Calculated properties

rutile germanium dioxide (space group P42/mnm), Mn_i migration, singly positive, unpaired electrons: 4 by r2SCAN (remark: At the lowest form or the saddle a carrier is only weakly bound, and spreads over much of the supercell) → migration barrier (along [0 0 1]) 0.88 eV, upper bound on the migration barrier (in all three dimensions) 1.54 eV
rock-salt lead telluride (space group Fm-3m), tellurium vacancy (V_Te) diffusion, ion charge: -2, path: the easiest by r2SCAN+rVV10 on a learned potential's paths → migration barrier 1.62 eV
4H-silicon carbide, Ti_i migration, doubly positive, unpaired electrons: 2 by RPA+ on r2SCAN's orbitals (remark: this method missed its lab check) → migration barrier (within the (0 0 1) plane) 3.26 eV
Ga4As3P (space group P-43m), gallium vacancy (V_Ga) diffusion, ion charge: 3, path: the easiest by HSE06 on a learned potential's paths → migration barrier 1.92 eV
rock-salt titanium carbide (space group Fm-3m), V_Ti-mediated Cu_Ti diffusion by r2SCAN (remark: The search reached its limit of time before it had tried every likely hop, so a lower path is likelier than usual; The C atoms round a vacancy of Ti can bond to each other in many ways, of which a search meets only some) → migration barrier (in all three dimensions) 4.78 eV, top of the highest hop in which the guest moves 2.27 eV
anatase titanium dioxide, V_O-mediated N_O diffusion, singly positive by r2SCAN (remark: The lowest form's or the saddle's largest moves, in the smaller cell and then in HSE06, add up to over 0.8 Å, so HSE06's value is less sure; this method missed its lab check) → migration barrier (along [0 1 0]) 1.70 eV
fcc silver (space group Fm-3m), V_Ag-mediated Ru_Ag diffusion by r2SCAN → migration barrier (in all three dimensions) 1.06 eV, top of the highest hop in which the guest moves 1.06 eV, activation energy of diffusion 1.93 eV, vacancy formation energy 0.86 eV, solute-vacancy binding energy (positive if they attract) -0.01 eV [measured: Ag (Fm-3m): activation energy of diffusion = 65.8 kcal/mol (for Ru, infinite dilution)]
fcc platinum (space group Fm-3m), V_Pt-mediated Mg_Pt diffusion by r2SCAN → migration barrier (in all three dimensions) 1.17 eV, top of the highest hop in which the guest moves 0.73 eV, activation energy of diffusion 1.81 eV, vacancy formation energy 0.58 eV, solute-vacancy binding energy (positive if they attract) -0.06 eV
AlAs, S migration by the vacancy mechanism, zinc-blende, on As's site, paired with a vacancy of As, charge -2 by r2SCAN (remark: this method missed its lab check) → migration barrier (in all three dimensions) 2.84 eV
diamond-cubic silicon, Cr_i migration, singly positive, unpaired electrons: 5 by r2SCAN → migration barrier (in all three dimensions) 0.79 eV
bulk 2H-tungsten diselenide, C_i migration, net charge 0 by RPA+ on r2SCAN's orbitals (remark: this method missed its lab check) → migration barrier (within the (0 0 1) plane) 1.75 eV
ZnS, Mn migration by the interstitial mechanism, zinc-blende, charge +2, unpaired electrons: 5 by CCSD(T) embedded in RPA+ (remark: this method missed its lab check) → migration barrier (in all three dimensions) 0.90 eV
orthorhombic disilicon dinitride oxide (space group Cmc21), Co_i migration, singly positive, unpaired electrons: 2 by HSE06 → migration barrier (along [0 0 1]) 0.27 eV
orthorhombic yttrium fluoride (space group Pnma), Fe_i migration, net charge 0, unpaired electrons: 2 by HSE06 (remark: The lowest form's or the saddle's largest moves, in the smaller cell and then in HSE06, add up to over 0.8 Å, so HSE06's value is less sure) → migration barrier (along [0 1 0]) 0.28 eV
zinc-blende cadmium telluride, Br_i migration, singly negative by HSE06 (remark: this method missed its lab check) → migration barrier (in all three dimensions) 0.74 eV
θ-alumina, C_i migration, doubly negative by RPA+ on HSE06's orbitals (remark: this method missed its lab check) → migration barrier (along [0 1 0]) 1.26 eV
tetragonal strontium titanate, Ru_i migration, net charge +4, unpaired electrons: 2 by r2SCAN (remark: The search reached its limit of time before it had tried every likely hop, so a lower path is likelier than usual; The test that the top is a first-order saddle didn't settle; this method missed its lab check) → migration barrier (in all three dimensions) 0.53 eV
Ba8ZrTi7O24 (space group I4mm), barium vacancy (V_Ba) diffusion, ion charge: 2, path: the easiest by HSE06 on a learned potential's paths → migration barrier 4.23 eV
zinc-blende boron nitride, Hf_i migration, net charge +4 by r2SCAN (remark: this method missed its lab check) → migration barrier (in all three dimensions) 4.16 eV
garnet YAG (space group Ia-3d), K_i migration, singly positive by r2SCAN (remark: 1 of the search's elastic bands or relaxations gave no result, which could hide a lower path) → migration barrier (in all three dimensions) 1.12 eV
β-gallium oxide, Mg_i migration, doubly positive by RPA+ on r2SCAN's orbitals (remark: this method missed its lab check) → migration barrier (along [0 1 0]) 0.67 eV
rhombohedral yttrium oxyfluoride (space group R-3m), Mo_i migration, doubly positive by HSE06 (remark: In r2SCAN the search met a form with two or more host atoms on other elements' sites, 3.9 eV under the path's top; The program warned of excitonic_instability at the lowest form or on the highest hop, so an electronic state may not be the lowest) → migration barrier (within the (0 0 1) plane) 4.90 eV
zinc-blende indium phosphide, C_i migration, net charge 0, unpaired electrons: 2 by RPA+ on HSE06's orbitals (remark: If the spin changes on the way, to 0 unpaired electrons, the barrier in r2SCAN could be as low as 1.05 eV; If the spin changes on the way, to 0 unpaired electrons, the barrier in HSE06 could be as low as 1.12 eV) → migration barrier (in all three dimensions) 1.31 eV
bulk 2H-molybdenum disulfide, V_S-mediated N_S diffusion, singly negative, unpaired electrons: 2 by CCSD(T) embedded in RPA+ (remark: The program warned of gap_may_close, lost_moment and saved_state_not_lowest; The region's orbitals weren't clearly set apart from the rest in both structures, so the two regions may not be alike; The program warned of embedding_open_shell_cut, embedding_orbital_count_uncertain, gap_may_close and lost_moment; this method missed its lab check) → migration barrier (within the (0 0 1) plane) 2.57 eV
ZnTe (space group F-43m), He migration by the interstitial mechanism, zinc-blende, charge 0 by HSE06 → migration barrier (in all three dimensions) 0.56 eV
α-quartz silica (space group P3221), V_O-mediated C_O diffusion, net charge 0, unpaired electrons: 2 by r2SCAN (remark: The r2SCAN search in the smaller supercell gave a path whose top lies 0.2 eV above this path's highest saddle in that same cell) → migration barrier (in all three dimensions) 4.34 eV
wurtzite zinc oxide (space group P63mc), V_Zn-mediated Ti_Zn diffusion, net charge 0 by HSE06 → migration barrier (within the (0 0 1) plane) 1.58 eV, top of the highest hop in which the guest moves 1.58 eV
wurtzite aluminum nitride, S_i migration, doubly negative by CCSD(T) embedded in RPA+ (remark: r2SCAN's barrier changed by +0.35 eV from the smaller supercell to the larger, so it may not be converged in the cell's size; r2SCAN's value in the smaller cell, where this and the later corrections are taken, differs from the larger cell's by 0.38 eV; this method missed its lab check) → migration barrier (within the (0 0 1) plane) 1.16 eV
wurtzite gallium nitride (space group P63mc), Cu_i migration, singly positive by r2SCAN → migration barrier (within the (0 0 1) plane) 0.69 eV, upper bound on the migration barrier (in all three dimensions) 1.05 eV
zircon-type ZrSiO4 (space group I41/amd), In_i migration, triply positive by HSE06 → migration barrier (along [0 0 1]) 0.42 eV
cubic perovskite barium titanate, Ba_i migration, ion charge: 2, path: the easiest by r2SCAN on a learned potential's paths → migration barrier 0.11 eV
AgMg2AlSe4 (space group I-42m), silver vacancy (V_Ag) diffusion, ion charge: 1, path: the easiest by r2SCAN+rVV10 on a learned potential's paths → migration barrier 1.19 eV